DFT results

Crystal; Case; Functional; Remark; Result
a-Al2O3 (7.2 OH/nm²); "reaction [C6H6N]* + HfCl4 → Cl* + [C6H6N]HfCl3 at a full inhibitor layer of aniline (bound by aniline + OH* → C6H6N* + H2O; 4.5 per nm²), 1.11 nm² cell, gas at 10 Pa"; transition-state theory on rev-vdW-DF2//r2SCAN+rVV10; "not checked against measurements; from a constrained structure, not a true saddle; one patch of a glass that a learned potential made; the constraint may raise the top; the slab has a lower form; the true top may be higher; with estimated vibrations"; "log₁₀ of the net reaction rate per surface site (s⁻¹) at 150 °C, side reactions ignored -25.4; log₁₀ of the net reaction rate per surface site (s⁻¹) at 250 °C, side reactions ignored -20.6; log₁₀ of the net reaction rate per surface site (s⁻¹) at 350 °C, side reactions ignored -17.3"
wurtzite CoO(0001) with 5.7 bridging OH per nm² (a model of cobalt's native oxide); reaction Hf(OiPr)4 → Hf(OiPr)3* + OiPr* (Hf(OiPr)4 = tetraisopropoxohafnium), 1.40 nm² cell, gas at 10 Pa; transition-state theory on r2SCAN+rVV10; "this method missed its lab check on sticking probabilities; includes a rearrangement of the surface; the product can fall back, so it assumes a further step that takes 1 s; the saddle may be that of another motion; with estimated vibrations"; "log₁₀ of the net reaction rate per surface site (s⁻¹) at 150 °C, side reactions ignored -5.1; log₁₀ of the net reaction rate per surface site (s⁻¹) at 250 °C, side reactions ignored -4.1; log₁₀ of the net reaction rate per surface site (s⁻¹) at 350 °C, side reactions ignored -3.4; log₁₀ of the net reaction rate per surface site (s⁻¹) at 450 °C, side reactions ignored -3.0"
methylated amorphous SiO2 (a model of SiOCH), with 2.8 Si-CH3 and 1.4 OH per nm²; "reaction [C2H3O2]* + Hf(NMe2)4 → NMe2* + [C2H3O2]Hf(NMe2)3 (Hf(NMe2)4 = tetrakis(dimethylamido)hafnium) at a full inhibitor layer of acetic acid (bound by AcOH + OH* → C2H3O2* + H2O; 0.7 per nm²), 1.45 nm² cell, gas at 10 Pa"; transition-state theory on r2SCAN+rVV10; "not checked against measurements; a higher saddle may lie on the way; an unconfirmed saddle; one patch of a glass that a learned potential made; the by-product is still bonded; the slab may have a lower form; with estimated vibrations"; "log₁₀ of the net reaction rate per surface site (s⁻¹) at 150 °C, side reactions ignored -9.5; log₁₀ of the net reaction rate per surface site (s⁻¹) at 250 °C, side reactions ignored -8.7; log₁₀ of the net reaction rate per surface site (s⁻¹) at 350 °C, side reactions ignored -8.1"
bare Ru(0001); "reaction Ru(tmm)(CO)3 → C7H5O3Ru* + H* (by C-H scission; Ru(tmm)(CO)3 = tricarbonyl(trimethylenemethane)ruthenium) at a full inhibitor layer of 1,2,4-triazole (bound by triazole → C2H3N3*; 3.8 per nm²), less one molecule per cell,, 1.57 nm² cell, gas at 10 Pa"; transition-state theory on optB88-vdW//r2SCAN+rVV10; "not checked against measurements; assumes that the H is carried off; from a constrained structure, not a true saddle; the inhibitors move aside, over an unknown barrier; the top may be a constrained point on the way into the layer; with estimated vibrations"; "log₁₀ of the net reaction rate per surface site (s⁻¹) at 150 °C, side reactions ignored 4.2; log₁₀ of the net reaction rate per surface site (s⁻¹) at 250 °C, side reactions ignored 4.2; log₁₀ of the net reaction rate per surface site (s⁻¹) at 350 °C, side reactions ignored 4.0"
a-HfO2 (6.7 OH/nm²); "reaction O-H* + Hf(NMe2)4 → O-Hf(NMe2)3* + HNMe2 (Hf(NMe2)4 = tetrakis(dimethylamido)hafnium) at a full inhibitor layer of butanethiol (bound by BuSH + OH* → C4H9S* + H2O; 3.3 per nm²), less one molecule per cell,, 1.19 nm² cell, gas at 10 Pa"; transition-state theory on r2SCAN+rVV10; "not checked against measurements; an unconfirmed saddle; one patch of a glass that a learned potential made; the separated products may be too high; with estimated vibrations"; "log₁₀ of the net reaction rate per surface site (s⁻¹) at 150 °C, side reactions ignored 4.1; log₁₀ of the net reaction rate per surface site (s⁻¹) at 250 °C, side reactions ignored 3.9; log₁₀ of the net reaction rate per surface site (s⁻¹) at 350 °C, side reactions ignored 2.6"
clean Co(0001) surface; "reaction [C6H5N]H* + Ru(EtCp)2 → [C6H5N]Ru(EtCp)* + EtCpH (Ru(EtCp)2 = bis(ethylcyclopentadienyl)ruthenium) at a full inhibitor layer of aniline (bound by aniline → C6H6N* + ½ H2; 2.0 per nm²), less one molecule per cell,, 1.47 nm² cell, gas at 10 Pa"; transition-state theory on r2SCAN+rVV10; "not checked against measurements; with estimated vibrations"; "log₁₀ of the net reaction rate per surface site (s⁻¹) at 150 °C, side reactions ignored -16.0; log₁₀ of the net reaction rate per surface site (s⁻¹) at 250 °C, side reactions ignored -13.1; log₁₀ of the net reaction rate per surface site (s⁻¹) at 350 °C, side reactions ignored -11.2"
clean W(110) surface; "reaction [C5H14NSi]* + HfCp2Cl2 → Cl* + [C5H14NSi]Hf(C5H5)2Cl* (HfCp2Cl2 = dichlorobis(cyclopentadienyl)hafnium) at a full inhibitor layer of (dimethylamino)trimethylsilane (bound by SiMe3(NMe2) → SiC5H14N* + ½ H2; 2.0 per nm²), 1.48 nm² cell, gas at 10 Pa"; transition-state theory on optB88-vdW//r2SCAN+rVV10; "not checked against measurements; the product can fall back, so it assumes a further step that takes 1 s; the top may be a constrained point on the way into the layer; with estimated vibrations"; "log₁₀ of the net reaction rate per surface site (s⁻¹) at 150 °C, side reactions ignored -15.9; log₁₀ of the net reaction rate per surface site (s⁻¹) at 250 °C, side reactions ignored -15.7; log₁₀ of the net reaction rate per surface site (s⁻¹) at 350 °C, side reactions ignored -15.6"
a-Si3N4 with 4.3 NH2/nm² and 4.3 NH/nm²; "reaction [C2H3O2]* + MoO2Cl2 → Cl* + [C2H3O2]MoO2Cl at a full inhibitor layer of acetic acid (bound by AcOH + NH2* → C2H3O2* + NH3; 4.3 per nm²), 1.16 nm² cell, gas at 10 Pa"; transition-state theory on optB88-vdW//r2SCAN+rVV10; "not checked against measurements; from a constrained structure, not a true saddle; its edge-sharing tetrahedra may be unusually reactive; one patch of a glass that a learned potential made; the slab has a lower form; with estimated vibrations"; "log₁₀ of the net reaction rate per surface site (s⁻¹) at 250 °C, side reactions ignored -9.0; log₁₀ of the net reaction rate per surface site (s⁻¹) at 400 °C, side reactions ignored -7.0; log₁₀ of the net reaction rate per surface site (s⁻¹) at 550 °C, side reactions ignored -5.7"
a-TiO2 (4.1 OH/nm²); "reaction [C6H6N]* + HfCl4 → Cl* + [C6H6N]HfCl3 at a full inhibitor layer of aniline (bound by aniline + OH* → C6H6N* + H2O; 2.7 per nm²), less one molecule per cell,, 1.46 nm² cell, gas at 10 Pa"; transition-state theory on r2SCAN+rVV10; "not checked against measurements; in the adsorbed product the ligand only bridges to the surface; no saddle was found; one patch of a glass that a learned potential made; the product can fall back, so it assumes a further step that takes 1 s; the products lie above the transition state; with estimated vibrations"; "log₁₀ of the net reaction rate per surface site (s⁻¹) at 150 °C, side reactions ignored -12.4; log₁₀ of the net reaction rate per surface site (s⁻¹) at 250 °C, side reactions ignored -7.6; log₁₀ of the net reaction rate per surface site (s⁻¹) at 350 °C, side reactions ignored -3.3"
clean Pt(111) surface; "reaction MoO2Cl2 → MoO2Cl* + Cl* at a full inhibitor layer of trimethoxy(propyl)silane (bound by Si(nPr)(OMe)3 → SiC6H15O3* + ½ H2; 1.8 per nm²), less one molecule per cell,, 1.67 nm² cell, gas at 10 Pa"; transition-state theory on rev-vdW-DF2//r2SCAN+rVV10; "not checked against measurements; an unconfirmed saddle; the product can fall back, so it assumes a further step that takes 1 s; with estimated vibrations"; "log₁₀ of the net reaction rate per surface site (s⁻¹) at 250 °C, side reactions ignored 3.2; log₁₀ of the net reaction rate per surface site (s⁻¹) at 400 °C, side reactions ignored 0.2; log₁₀ of the net reaction rate per surface site (s⁻¹) at 550 °C, side reactions ignored -2.2"
Cu2O(100) surface bearing 5.6 bridging OH groups per nm², representing the native oxide of copper; "reaction Hf(NMe2)4 → Hf(NMe2)3* + NMe2* (Hf(NMe2)4 = tetrakis(dimethylamido)hafnium) at a full inhibitor layer of acetylacetone (enol) (bound by Hacac + OH* → C5H7O2* + H2O; 2.8 per nm²), 1.43 nm² cell, gas at 10 Pa"; transition-state theory on r2SCAN+rVV10; "not checked against measurements; a higher saddle may lie on the way; an unconfirmed saddle; in the adsorbed product the ligand only bridges to the surface; the product can fall back, so it assumes a further step that takes 1 s; with estimated vibrations"; "log₁₀ of the net reaction rate per surface site (s⁻¹) at 150 °C, side reactions ignored -37.8; log₁₀ of the net reaction rate per surface site (s⁻¹) at 250 °C, side reactions ignored -34.1; log₁₀ of the net reaction rate per surface site (s⁻¹) at 350 °C, side reactions ignored -31.6"
bare Cu(111); "reaction Ru(tmm)(CO)3 → Ru(tmm)(CO)2* + CO* (Ru(tmm)(CO)3 = tricarbonyl(trimethylenemethane)ruthenium) at a full inhibitor layer of hexafluoroacetylacetone (enol) (bound by Hhfac → C5HO2F6* + ½ H2; 2.7 per nm²), 1.48 nm² cell, gas at 10 Pa"; transition-state theory on r2SCAN+rVV10; "not checked against measurements; a higher saddle may lie on the way; a product has no bond to the surface, and might desorb; from a constrained structure, not a true saddle; the inhibitors move aside, over an unknown barrier; the product can fall back, so it assumes a further step that takes 1 s; with estimated vibrations"; "log₁₀ of the net reaction rate per surface site (s⁻¹) at 150 °C, side reactions ignored -23.4; log₁₀ of the net reaction rate per surface site (s⁻¹) at 250 °C, side reactions ignored -21.5; log₁₀ of the net reaction rate per surface site (s⁻¹) at 350 °C, side reactions ignored -20.1"
pristine (100) surface of TiN; "reaction MoOF4 → MoOF3* + F* at a full inhibitor layer of aniline (bound by aniline → C6H6N* + ½ H2; 4.5 per nm²), 1.78 nm² cell, gas at 10 Pa"; transition-state theory on optB88-vdW//r2SCAN+rVV10; "not checked against measurements; from a constrained structure, not a true saddle; other bonds change too; the adsorbed precursor is ionized, so this holds only at about one per cell; the inhibitors move aside, over an unknown barrier; the top may be a constrained point on the way into the layer; with estimated vibrations"; "log₁₀ of the net reaction rate per surface site (s⁻¹) at 250 °C, side reactions ignored -5.2; log₁₀ of the net reaction rate per surface site (s⁻¹) at 400 °C, side reactions ignored -4.0; log₁₀ of the net reaction rate per surface site (s⁻¹) at 550 °C, side reactions ignored -3.2"
clean Mo(110) surface; "reaction Mo(cht)(CO)3 → Mo(cht)(CO)2* + CO* (Mo(cht)(CO)3 = tricarbonyl(cycloheptatriene)molybdenum) at a full inhibitor layer of 3-hexyne (bound by hexyne → C6H9* + ½ H2; 3.3 per nm²), less one molecule per cell,, 1.54 nm² cell, gas at 10 Pa"; transition-state theory on optB88-vdW//r2SCAN+rVV10; "not checked against measurements; a spectator ligand has slipped on or left its metal; from a constrained structure, not a true saddle; with estimated vibrations"; "log₁₀ of the net reaction rate per surface site (s⁻¹) at 150 °C, side reactions ignored 4.2; log₁₀ of the net reaction rate per surface site (s⁻¹) at 250 °C, side reactions ignored 4.1; log₁₀ of the net reaction rate per surface site (s⁻¹) at 350 °C, side reactions ignored 3.8"
amorphous-like RuO2 layer on Ru(0001) with 3.8 surface OH per nm² (modelling Ru's native oxide); reaction O-H* + SiMe3(NMe2) → O-SiMe3* + HNMe2 (SiMe3(NMe2) = (dimethylamino)trimethylsilane), 1.57 nm² cell, gas at 10 Pa; transition-state theory on r2SCAN+rVV10; "this method missed its lab check on sticking probabilities; a structure isn't fully relaxed; includes a change of the surface's moments; includes a rearrangement of the surface; its electronic state is in doubt; one patch of a glass that a learned potential made; other bonds change too; with estimated vibrations"; "log₁₀ of the net reaction rate per surface site (s⁻¹) at 150 °C, side reactions ignored 3.1; log₁₀ of the net reaction rate per surface site (s⁻¹) at 250 °C, side reactions ignored 3.7; log₁₀ of the net reaction rate per surface site (s⁻¹) at 350 °C, side reactions ignored 3.1; log₁₀ of the net reaction rate per surface site (s⁻¹) at 450 °C, side reactions ignored 2.7"
amorphous WO3 slab with a surface OH density of 4.1 per nm², modeling the native oxide on tungsten; reaction O-H* + MoF6 → O-MoF5* + HF, 1.46 nm² cell, gas at 10 Pa; transition-state theory on ωB97M-V//r2SCAN+rVV10; "r2SCAN+rVV10 missed its lab check on sticking probabilities; an upper limit; one patch of a glass that a learned potential made; with estimated vibrations"; "log₁₀ of the net reaction rate per surface site (s⁻¹) at 150 °C, side reactions ignored -6.3; log₁₀ of the net reaction rate per surface site (s⁻¹) at 250 °C, side reactions ignored -5.2; log₁₀ of the net reaction rate per surface site (s⁻¹) at 350 °C, side reactions ignored -4.4; log₁₀ of the net reaction rate per surface site (s⁻¹) at 450 °C, side reactions ignored -3.8"